Formula	Symmetry	Theory	Remark	E_form [eV/atom]	experiment
MgCdZn3Se5	R3m	PBEsol	-	-0.73	-
tetragonal ordered Ga0.2Al0.8As	I-4	AM05	doubtful: it includes the strain energy of another functional's geometry	-0.41	-
orthorhombic GeIn2S2Te2	Imm2	PBEsol	-	-0.22	-
SrPbHf2O6	P42/mcm	MACE-MPA-0 (machine-learned potential)	-	-3.14	-
GaAlSb2	P3m1	PBE	-	-0.15	-
Er2Fe17C3	R-3m	PBE	-	-0.09	-
tetragonal MgPbO2	P4mm	rev-vdW-DF2	-	-1.80	-
orthorhombic Ta2MoCN2	Amm2	PET-OMat-S (machine-learned potential)	-	-0.74	-
Hf2Si2PI	P4mm	PET-OMAD-S (machine-learned potential)	-	-0.70	-
monoclinic GeTi5C5Sn	Cm	LDA	-	-0.20	-
Ga3Al3Sb5P	P3m1	PET-OMat-S (machine-learned potential)	-	-0.15	-
trigonal CdHgZn2S4	P3m1	PET-OMAD-S (machine-learned potential)	-	-0.59	-
tetragonal Zr2VIn2	P4/mbm	PBE	-	0.01	-
CdSiO3	Cm	r2SCAN	-	-2.02	CdSiO3 (phase not stated): formation enthalpy = -1189 kJ/mol (298 K)
trigonal In4N3P	P3m1	PBEsol	-	0.07	-
monoclinic Cu6SeS5	Cm	rSCAN	doubtful: it includes the strain energy of another functional's geometry	-0.28	-
orthorhombic TiVW2N2	C222_1	PBE	-	-0.63	-
monoclinic RhCoCuNi	C2	PBEsol	doubtful: it includes the strain energy of another functional's geometry	0.13	-
rhombohedral ordered Sc0.6Ga0.4N	R-3m	PBE	-	-1.12	-
orthorhombic CrV2CGe	Cmcm	PBE	-	-0.34	-
tetragonal Ti2CdSi	I4/mmm	PBE+rVV10L	doubtful: it includes the strain energy of another functional's geometry	-0.25	-
tetragonal TaRuC2	P4/mmm	LDA	doubtful: it includes the strain energy of another functional's geometry	0.17	-
Al2Cd	I4/mmm	PBE+D3(BJ)	-	0.12	-
tetragonal BaSrTi2O6	P4/mmm	PBE	-	-3.11	-
monoclinic ordered WSe0.25Te1.75	Pm	r²SCAN+rVV10	doubtful: it includes the strain energy of another functional's geometry	-0.13	-
tetragonal SrVAs2	I4/mmm	TPSS	doubtful: it includes the strain energy of another functional's geometry	-0.72	-
orthorhombic YNbO4	Cmmm	PBE	-	-3.06	-
Y2MgSe4 spinel	-	PBE	doubtful: it includes the strain energy of another functional's geometry	-1.72	-
monoclinic ordered ZrGe0.5Si1.5	C2	SevenNet-0 (machine-learned potential)	-	-0.58	-
rhombohedral CdHgSTe	R3m	r2SCAN	-	-0.38	-
Tl4Ga4S3Se5	P3m1	SevenNet-l3i5 (machine-learned potential)	doubtful: it includes the strain energy of another functional's geometry	-0.29	-
CoNiPI	P3m1	LDA	doubtful: it includes the strain energy of another functional's geometry	-0.06	-